crystal; symmetry; theory; ΔEf [eV/atom]
AlSiTe; R-3m; LDA+SOC; -0.21